InF3(01-12) surface, ligand transfer F* + Zn(CH3)2 → CH3* + ZnF(CH3), which hands CH3 to a top In atom (originally bonded to 6 F), 1.17 nm² cell by HSE06-D3(BJ)//r²SCAN+rVV10 (remark: r2SCAN+rVV10 missed its lab check on barriers; a barrierless path may exist; a lower path may exist; the saddle may be that of another motion) → reaction barrier with respect to the adsorbed reactant -0.03 eV, transition-state energy vs. reactants at infinite separation -0.33 eV, activation energy of the reverse reaction, measured from the adsorbed products 0.95 eV
Cl/ZrN(100) with 14.3 Cl atoms nm⁻² adsorbed on the originally clean surface, removal of one surface atom as ZrCl4(g), 0.84 nm² cell by RPBE//r²SCAN+rVV10 (remark: not checked against measurements; a rebuilt layer, which a real surface needn't reach; an upper bound; its electronic state is in doubt; the slab may be too thin; this coverage is unstable against its neighbours, or a lower structure was missed) → lowest removal energy found among the sites, with any ligands supplied by the surface -0.33 eV
amorphous In-Ga-Zn oxide (In:Ga:Zn = 3:1:2), O atom (bonded to 3 In and 1 Ga; 3.72 Å from the defect) at an O vacancy holding two H (charge +2; as one H on metal and a hydroxyl; the missing O was bonded to 1 In and 2 Zn; nearest metals Zn at 1.9 Å, Zn at 2.0 Å, In at 2.1 Å, In at 3.3 Å and Ga at 3.4 Å) by DFT-r2SCAN (remark: not checked against measurements; a learned potential made the glass; without the cell's charged background, about 0.2 eV higher per unit of positive charge; with the core hole its sign may differ) → initial-state oxygen 1s core-electron binding energy minus its mean value in the film without defects 0.97 eV, O 1s BE shift (initial state only, same atom, defective minus pristine) 0.10 eV
pair of neutral Os and Hg atoms in vacuum, lowest electronic state found, relative to the separate atoms by scalar-relativistic PBE0 (remark: not checked against measurements; lacks spin-orbit coupling, which matters here) → interaction energy at a separation of 1.2 Å 137.9 eV, interaction energy at a separation of 1.3 Å 90.06 eV, interaction energy at a separation of 1.4 Å 59.44 eV, interaction energy at a separation of 1.5 Å 39.56 eV, interaction energy at a separation of 1.6 Å 26.54 eV, interaction energy at a separation of 1.8 Å 11.46 eV
alpha-Al2O3 in R-3c, carbon–magnesium complex (C_{O}–Mg_{Al}), charge 0, spin 1/2, about C1 symmetry, nucleus: Al with 6 O at 1.83 to 1.98 Å, 2.88 Å from the atom with the most spin by DD-PBE0 on HSE06 geometries (remark: the sign means little, as η is near 1) → quadrupole coupling constant C_Q(²⁷Al) 3.78 MHz
bare Ge(100) in the p(2×2) buckled-dimer reconstruction, Cl atom (in Cl3Ti; bonded to Ti; Cl-Ti 2.17 Å) of the adsorbed product of the step TiCl4 → TiCl3* + Cl*, coverage 0.78 per nm² by r²SCAN+rVV10 (remark: the product may have lower forms) → perpendicular height above the outermost heavy atom of the adsorbate-free substrate 3.0 angstrom
adsorbed SiH3Cl on the silicon-terminated (110) surface of Mo3Si already bearing 3.0 CO per square nanometer, 1.35 nm² cell by r²SCAN+rVV10//rev-vdW-DF2 (remark: the same calculation in rev-vdW-DF2 missed its lab check on clean surfaces) → adsorbate binding energy (negative = attractive) -1.64 eV, adsorption energy difference from the bare surface (positive if weaker) 0.05 eV
V_O defect in the interface region of a-La2O3 on a-SiO2, 1.5 Å into the amorphous La2O3 from interface 2, at a site bonded to 4 La, Fermi level at the VBM of amorphous La2O3, against O2 molecules by DFT-HSE06 (remark: one site in one model; a nearby site is lower; a lower state of another sort isn't counted; a lower structure may be missing; not checked against measurements) → formation energy of the +2 charge state -0.98 eV